DFT results

- B1 vanadium(IV) carbide, ε<sub>biax</sub> = +1% in the (001) plane: PET-OMat-S (machine-learned potential) energy relative to the unstrained cell 3.728 meV/atom, mean in-plane stress, positive in tension 6.553 GPa
- GeHfO<sub>7</sub>Sc<sub>2</sub> (Cm, no. 8), ε<sub>biax</sub> = +2% in the (001) plane: r²SCAN energy relative to the unstrained cell 7.198 meV/atom, mean in-plane stress, positive in tension 4.444 GPa
- GaInPSb (P3m1, no. 156), biaxially strained by +2.4% in the (0001) plane, cell otherwise fixed: MACE-MPA-0+D3(BJ) (machine-learned potential) energy relative to the unstrained cell 13.17 meV/atom, mean in-plane stress, positive in tension 3.036 GPa
- YAlO3 (R-3c), +3% biaxial strain in the (0001) plane, other dimensions held: GGA-PBE energy relative to the unstrained cell 27.23 meV/atom, mean in-plane stress, positive in tension 13.57 GPa
- GeO<sub>4</sub>Si (C2, no. 5), biaxially strained by +1.5% in the (001) plane, cell otherwise fixed: rigid-ion Morse (force field) energy relative to the unstrained cell 3.466 meV/atom, mean in-plane stress, positive in tension 2.093 GPa
- rutile germanium(IV) oxide (P4<sub>2</sub>/mnm, no. 136), +0.75% axial strain in the [110] direction: GGA-PBE energy relative to the unstrained cell 0.487 meV/atom, uniaxial stress, positive in tension 2.633 GPa
- Mg<sub>2</sub>O<sub>5</sub>Zn<sub>3</sub> (Imm2, no. 44), ε<sub>biax</sub> = -1% in the (001) plane: rigid-ion Morse (force field) energy relative to the unstrained cell 0.553 meV/atom, mean in-plane stress, positive in tension -0.771 GPa
- Ti4GaAl3 (Pmmm), +1.5% biaxial strain in the (010) plane: optB86b-vdW (remark: doubtful: it includes the strain energy of another functional's geometry) energy relative to the unstrained cell 8.563 meV/atom
- AlGaIn2O6 (#146), +1% (11-20) biaxial strain: SevenNet-l3i5 (machine-learned potential) energy relative to the unstrained cell 2.011 meV/atom, mean in-plane stress, positive in tension 2.833 GPa
- InOBr (Pmmn), +4.5% uniaxial strain along [010]: PET-OMat-S+D3(BJ) (machine-learned potential) energy relative to the unstrained cell 10.19 meV/atom, uniaxial stress, positive in tension 3.231 GPa
- GeSi (Pmma, no. 51), biaxially strained by +2.4% in the (100) plane, cell otherwise fixed: GFN1-xTB (tight binding) energy relative to the unstrained cell 13.97 meV/atom, mean in-plane stress, positive in tension 3.747 GPa
- elemental selenium (P3<sub>1</sub>21, no. 152), ε<sub>biax</sub> = -1.2% in the (0001) plane: revPBE+D3(BJ) energy relative to the unstrained cell 0.875 meV/atom, mean in-plane stress, positive in tension -0.539 GPa